{"compound": "reaction CoI(CO)2(g) + e⁻ → Co(CO)2⁻(g) + I(g)", "method": "CCSD(T)//ωB97X-D3(BJ)", "remark": "not checked against measurements; a ground state's spin is unsure", "thermochemical threshold energy at 0 K [eV]": 1.87}
{"compound": "Si–H bond oxidation in SiH3-H by aqueous peracetic acid (PAA)", "system": "3 extra explicit waters, c(etchant) = 1 mol/L, oxidation in one step", "method": "ωB97M-V/SMD//B3LYP-D4", "remark": "this method missed its lab check", "electronic energy of the reactant complex relative to the separated reactants [kJ/mol]": -16.2, "electronic energy of the transition state relative to the separated reactants (Si-O forms, H-O forms, Si-H breaks, O-O breaks and H transfer) [kJ/mol]": 91.9, "electronic energy of the product complex relative to the separated reactants [kJ/mol]": -451.5}
{"compound": "decomposition CH2CHC* → CHCHC* + H* over Ni-terminated δ-Ni2Si(100), indexed with b < a < c", "method": "harmonic transition-state theory on rev-vdW-DF2", "remark": "this method missed its lab check on barriers", "log10 of the forward rate constant in s⁻¹ (200 °C)": 4.4, "log10 of the forward rate constant in s⁻¹ (300 °C)": 5.9, "log10 of the forward rate constant in s⁻¹ (400 °C)": 6.9, "log10 of the backward rate constant in s⁻¹ (300 °C, per site at unit coverages)": 5.8}
{"compound": "initially bare α-quartz SiO2(0001), closed by siloxane bridges, after adsorbing 7.0 HF per nm²", "system": "1.44 nm² cell", "method": "r²SCAN+rVV10", "remark": "a rebuilt layer, which a real surface needn't reach", "mean Bader charge before the modification (lifted surface Si bonded to 2 F of the added atoms) [e]": 3.35, "mean Bader charge after the modification (lifted surface Si bonded to 2 F of the added atoms) [e]": 3.38, "mean length of the intact back bonds to O before the modification (lifted surface Si bonded to 2 F of the added atoms) [Å]": 1.604, "mean length of the intact back bonds to O after the modification (lifted surface Si bonded to 2 F of the added atoms) [Å]": 1.598}
{"compound": "substitutionally Te-doped Σ5 (310)[001] symmetric tilt GB in fcc Cu", "system": "GB area per Te atom 0.20 nm², pulled perpendicular to the GB at 0 K with Poisson contraction suppressed, GBs spaced 12 Å apart in a 40-site bicrystal of minimum transverse size 3.6 Å", "method": "RPBE", "remark": "not checked against measurements; usually a few % past an instability", "ideal tensile strength (the highest normal stress) [GPa]": 9.1}
{"compound": "SiMe3(NEt2) adsorbed on bare Ru(0001)", "system": "associative (non-dissociative) adsorption at 0.99 nm⁻²", "method": "rev-vdW-DF2", "remark": "the same calculation in r2SCAN+rVV10 missed its lab check", "adsorption energy (negative if bound) [eV]": -1.02}
{"compound": "IrCuB", "space_group": "Fdd2, No. 43", "system": "r2SCAN-optimized geometry with lattice parameters c < a < b", "method": "hybrid DFT (HSE06)", "ballistic conductance per area (across the (001) plane) [×10¹⁵ S/m²]": 0.181, "ballistic conductance per area (across the (100) plane) [×10¹⁵ S/m²]": 0.136, "ballistic conductance per area (across the (010) plane) [×10¹⁵ S/m²]": 0.156, "ballistic conductance per area (across the (110) plane) [×10¹⁵ S/m²]": 0.154, "ballistic conductance per area (across the (101) plane) [×10¹⁵ S/m²]": 0.171, "ballistic conductance per area (across the (011) plane) [×10¹⁵ S/m²]": 0.176}
{"compound": "lanthanum-doped wurtzite AlN (8.33% of cation sites)", "system": "(0001) film, equibiaxial strain 0%, one SQS realization, cell contents Al44La4N48", "method": "DFT-PBEsol", "remark": "not checked against measurements", "lattice constant a [Å]": 3.187, "lattice constant c [Å]": 5.077}
{"compound": "low-density amorphous structure of InGaZnO4 at 5.53 grams per cubic centimetre", "system": "In atom (bonded to 5 O; 2.54 Å from the defect) at interstitial H (charge -1; as a hydroxyl; nearest metals Zn at 2.3 Å, In at 2.5 Å, In at 2.6 Å, In at 3.0 Å and Ga at 3.5 Å)", "method": "HSE06 on r²SCAN geometries", "remark": "such values missed their lab check, which had only other elements; a learned potential made the glass; metals trap two of the electrons, and in HSE06 such forms are almost never as stable as charge +1; includes a lasting rearrangement of the glass", "quadrupole coupling C_Q of ¹¹⁵In [MHz]": 222}
{"compound": "gaseous SiCl3(NMe2)", "system": "name: trichloro(dimethylamino)silane", "method": "ωB97M-V//ωB97X-D3(BJ)", "Cl 3p share of the extra electron's orbital in the relaxed anion [%]": 35, "Si 3s share of the extra electron's orbital in the relaxed anion [%]": 26, "Si 3p share of the extra electron's orbital in the relaxed anion [%]": 26, "share of the extra electron's orbital in the relaxed anion that lies outside the free atoms' occupied shells [%]": 4, "root-mean-square radius of the extra electron's orbital in the relaxed anion [Å]": 2.1}
{"compound": "parallel bilayer of MoSi2N4 sliding from AbBcBbA BcCaCcB to AbBcBbA CaAbAaC stacking", "system": "stacking written from the bottom layer up, anion sites capitalized", "method": "DFT (LDA)", "remark": "the same calculation in r2SCAN+rVV10 missed its lab check", "width of a shear domain wall (Frenkel-Kontorova model) [nm]": 7.88}
{"compound": "bare RuAl(110)", "system": "C atom (in C10H9Co2O4; bonded to C and 2 Co, and to 2 Ru of the surface) of reacted dicobalt hexacarbonyl tert-butylacetylene (split into C10H9Co2O4 (on Al and Ru), 2 × CO (on Ru) and H (on Ru)), coverage 1.00 per nm²", "method": "r²SCAN on r²SCAN+rVV10 geometries", "remark": "other products may be lower", "Bader charge of C (ground state) [e]": -0.69, "Bader charge of C (with the core hole, counting its charge) [e]": -1.28, "adsorbate's gain of Bader electrons with the core hole (which overstates the charge transfer)": 1.05}
{"compound": "O dangling bond (backed by one Si) near the interface of SiO2 on Si0.75Ge0.25(110) strained to Si", "system": "5.8 Å deep in a-SiO2, measured from interface 1", "method": "HISS", "remark": "one site in one model; shallow levels aren't counted", "stable charge across the gap of Si0.75Ge0.25 [e]": -1}
{"compound": "β-Si3N4", "space_group": "P63/m", "system": "Si on N's site next to a vacancy of N, charge +1, spin 1/2, on the N site with 3 Si at a mean 1.73 Å and the N site with 3 Si at a mean 1.74 Å, about C1 symmetry, nucleus: Si with 4 N at 1.72 to 1.74 Å, 5.93 Å from the atom with the most spin", "method": "hybrid DFT (HSE06)", "remark": "the isotropic part lacks core polarization", "principal ²⁹Si hyperfine value (smallest in size) [MHz]": -20.2, "principal ²⁹Si hyperfine value (middle in size) [MHz]": -20.3, "principal ²⁹Si hyperfine value (largest in size) [MHz]": -26.0}
{"compound": "electron-impact cracking of P(NH2)3 gas to P(NH2)2⁺ + NH2 + 2e⁻", "method": "B2GP-PLYP-D3(BJ)//ωB97X-D3(BJ)", "remark": "not checked against measurements", "thermochemical threshold energy at 0 K [eV]": 9.43}
{"compound": "B2 IrAl", "system": "Fuchs–Sondheimer p = 0, no grain-boundary scattering, averaged over orientations", "method": "r²SCAN + a Boltzmann size-effect model", "remark": "not checked against measurements; its bulk resistivity comes from a calculation that missed its lab check", "thin-film resistivity at 295 K (5 nm thick) [μΩ cm]": 23.7, "thin-film resistivity at 295 K (10 nm thick) [μΩ cm]": 15.1, "thin-film resistivity at 295 K (20 nm thick) [μΩ cm]": 10.1, "thin-film resistivity at 295 K (50 nm thick) [μΩ cm]": 6.42}
{"compound": "amorphous GaZnO_x (Ga/Zn = 1/2)", "system": "O atom (bonded to 3 Ga; 2.84 Å from the defect) at interstitial H (charge +1; as a hydroxyl; nearest metals Zn at 2.3 Å, Ga at 2.4 Å, Ga at 2.8 Å, Zn at 3.0 Å and Zn at 3.1 Å)", "method": "LAK on r²SCAN geometries", "remark": "such values missed their lab check; a learned potential made the glass; includes a lasting rearrangement of the glass", "quadrupole coupling C_Q of ¹⁷O [MHz]": 4.38}
{"compound": "single strontium adatom on suspended monolayer InSe without defects", "system": "initial adsorption site, periodic layer of 64 atoms per supercell", "method": "HSE06+rVV10 on r²SCAN+rVV10 geometries", "remark": "the spin state depends on the k-mesh", "highest filled level relative to the vacuum (on the atom's side) [eV]": -3.47, "lowest empty level relative to the vacuum (on the atom's side) [eV]": -2.87}
{"compound": "reaction H2* + Cl* → HCl* + H* on Rh(111) precovered with 6.0 I per nm²", "system": "supercell area of 1.01 nm²", "method": "optB88-vdW//rev-vdW-DF2", "remark": "the same calculation in rev-vdW-DF2 missed its lab check on clean surfaces' barriers; DFT didn't follow the whole path; it binds differently on the clean surface; the clean surface's value is doubtful", "energy of the transition state less that on the clean surface, both relative to the gas [eV]": 0.25}
{"compound": "GeCl4 + CH3OH → GeCl3OCH3 + HCl protolysis transition state in the gas phase", "system": "on the singlet potential energy surface", "method": "ωB97X-D3(BJ)", "magnitude of the imaginary frequency [cm-1]": 324, "total Hirshfeld charge on the first reactant's atoms [e]": -0.18}
{"compound": "two-atom system of uncharged F and Si in free space", "system": "pair energy minus the sum of the isolated-atom energies, lowest state found", "method": "scalar-relativistic MP2", "remark": "not checked against measurements", "interaction energy (0.1 Å apart) [eV]": 9481.9, "interaction energy (0.125 Å apart) [eV]": 6660.3, "interaction energy (0.15 Å apart) [eV]": 4927.5, "interaction energy (0.2 Å apart) [eV]": 2964.7, "interaction energy (0.25 Å apart) [eV]": 1896.4, "interaction energy (0.3 Å apart) [eV]": 1256.4}
{"compound": "bare W(110) versus 4H-SiC(0001), with one OH on each top Si atom", "system": "initial uptake of tetrakis(dimethylamido)hafnium with no inhibitor, precursor partial pressure 10 Pa", "method": "transition-state theory on optB88-vdW//r²SCAN+rVV10 (no better than guessing on published processes)", "remark": "r2SCAN+rVV10 missed its lab check on sticking probabilities; first steps on ideal surfaces, not a film's selectivity; this approach missed its lab check on selectivity; uptake on W(110) may be too high; uptake on hydroxylated SiC may be too high", "log10 of the uptake rate on W(110) over that on hydroxylated SiC (150 °C)": 0.0, "log10 of the uptake rate on W(110) over that on hydroxylated SiC (250 °C)": 0.0, "log10 of the uptake rate on W(110) over that on hydroxylated SiC (350 °C)": 1.0}
{"compound": "gaseous GeCl(NMe2)", "system": "name: chloro(dimethylamido)germanium", "method": "binary-encounter-Bethe (BEB) theory on Hartree-Fock orbitals with an ωB97M-V threshold", "remark": "not checked against measurements", "total electron-impact ionization cross section at 10 eV [Å²]": 0.235, "total electron-impact ionization cross section at 12 eV [Å²]": 0.921, "total electron-impact ionization cross section at 15 eV [Å²]": 2.54, "total electron-impact ionization cross section at 20 eV [Å²]": 5.72, "total electron-impact ionization cross section at 30 eV [Å²]": 10.2, "total electron-impact ionization cross section at 50 eV [Å²]": 13.7}
{"compound": "zinc-blende CdS", "space_group": "F-43m", "system": "interstitial N", "method": "r²SCAN with HSE06 band edges", "remark": "a lower state may be missing", "highest stable charge [e]": 1, "lowest stable charge [e]": 0.00}